Calculations on a Ge substitutional on P (Ge_{P}) in ordered Cs₀.₅Rb₀.₅CdP in No. 164 (substituted fraction x = 1/8) with MS1 (remark: doubtful: it includes the strain energy of another functional's geometry) yield a substitutional energy of 1.3 eV.
With HSE06, we obtain for a (10-10)-oriented surface of Al₂GaP₃ in No. 157 (5.8-Å-thick slab) an ionization potential of 6.2 eV.
Calculations on Ag₂BaS₂SeSnTe in No. 1 with HSE06 (remark: doubtful: it includes the strain energy of another functional's geometry) yield an E_mix (ref. BaAg₂SnS₃Se and BaAg₂SnTe₃Se, both P1) of 21.68 meV/atom.
Calculations on ordered Cs₀.₅K₀.₅LiCdO₂ in No. 8 with PBEsol yield a polycrystalline shear wave velocity of 1.811 km s⁻¹ and a Debye temperature from elastic constants of 239.8 K.
Calculations on a (110)-oriented surface of AlTi₅Zn₄ in No. 123 (7.9-Å-thick slab) with r2SCAN yield an average DOS within approximately ±0.2 eV of the Fermi level of 0.583 states/eV per atom, a spin polarisation in the vicinity of the Fermi level of 2.30 % and a maximum local spin moment of 1.287 μB.
Calculations on AlSiP3 in Pnma with revTPSS (remark: doubtful: it includes the strain energy of another functional's geometry) yield a formation energy of -0.4 eV atom⁻¹.
With SG4, we obtain for a (100)-oriented surface of Ni₆S₂Si in No. 107 (3.5-Å-thick slab) an E_vac − EF of 4.6 eV.
Calculations on a sheet of Re2SSe2Te in P-1 (1 layer) with rev-vdW-DF2 yield a me* of 3.76 mₑ.
Calculations on a neutral vacant Sb site (Va_{Sb}) in Ag₂AlS₄Sb in No. 1 (32-atom supercell) with PBEsol yield an average outward displacement of the defect's nearest neighbors of -0.104 Å and a largest displacement magnitude among host-lattice atoms of 1.007 Å.
With BEEF-vdW, we obtain for Sr2CuO2BrI in I4mm an average DOS within approximately ±0.4 eV of the Fermi level of 0.201 states/eV per atom.
Calculations on a (010)-oriented surface of InScSe₃Zn in No. 11 (7.8-Å-thick slab) with TPSS yield an electron affinity of 3.5 eV.
With HSE12s, we obtain for a sheet of ZrSnS4 an ionization potential of 7.4 eV.
Calculations on a Ta substitutional on Pd (Ta_{Pd}) in pyrite-type palladium diselenide (substituted fraction x = 1/8) with r2SCAN (remark: doubtful) yield a substitutional energy of -0.5 eV.
With HSE06, we obtain for Mn5Si3-type Si₃Y₅ an average DOS within approximately ±0.4 eV of the Fermi level of 0.434 states/eV per atom.
With r2SCAN, we obtain for Zr substituting for Ta in TaNb2Mo3 in Cmm2 (1 in 4) an average DOS within approximately ±0.4 eV of the Fermi level of 0.752 states/eV per atom.
Calculations on a (100)-oriented surface of indium orthotantalate in No. 65 (13.5-Å-thick slab) with PBEsol yield an electron affinity of 6.2 eV.